First-principles data

Formula, Symmetry, System, Method, Remark, Result
Co6NbSi4, P-6m2, -, PET-OMat-S (machine-learned potential), without LO-TO splitting, highest optical phonon frequency at Γ 451 1/cm
Zr2Si, Pnma, +2.4% biaxial strain in the (001) plane, TPSS, -, DOS near E_F (about ±0.4 eV) 0.929 states/eV per atom